Calculated properties

Crystal  Symmetry  System  Functional  Remark  Result
copper (Cu)  Fm-3m  cleavage along a (111) plane decorated with H interstitials, 9.04 H per nm² or 1 per 2 primitive cells of the plane, neutral cell, cut between atomic planes 2.06 Å apart  r2SCAN  -  change in the relaxed work of separation per H atom (its segregation energy from the crystal to the new surface, negative if it embrittles) -0.75 eV; relative change in the relaxed work of separation (from the pure crystal's) -34.8 %
cobalt (Co)  P6_3/mmc  cleavage along a (0001) plane decorated with H interstitials, 4.78 H per nm² or 1 per 4 primitive cells of the plane, neutral cell, cut between atomic planes 1.98 Å apart  RPBE on rescaled PBEsol geometries  -  change in the relaxed work of separation per H atom (its segregation energy from the crystal to the new surface, negative if it embrittles) -0.64 eV; relative change in the relaxed work of separation (from the pure crystal's) -12.3 %
silicon nitride (Si3N4)  P6_3/m  cleavage along a (10-10) plane decorated with H interstitials, β-Si3N4-type structure, 4.53 H per nm² or 1 per primitive cell of the plane, neutral cell, cut between atomic planes 1.24 Å apart, with Si outermost on both sides  PBEsol on rescaled r2SCAN geometries  not checked against measurements; may be of another magnetic state; may depend on the slab's thickness  change in the relaxed work of separation per H atom (its segregation energy from the crystal to the new surface, negative if it embrittles) -4.04 eV; relative change in the relaxed work of separation (from the pure crystal's) -63.3 %; relaxed work of separation (both faces together) 1.687 J/m²
Ge  Fd-3m  cleavage through a sheet of interstitial H in the (111) plane, 3.58 H per nm² or 1 per 2 primitive cells of the plane, neutral cell, cut between atomic planes 2.46 Å apart  r2SCAN  not checked against measurements; less certain, as the guest may lift the face's reconstruction  change in the relaxed work of separation per H atom (its segregation energy from the crystal to the new surface, negative if it embrittles) -2.26 eV; relative change in the relaxed work of separation (from the pure crystal's) -55.7 %; relaxed work of separation (both faces together) 1.033 J/m²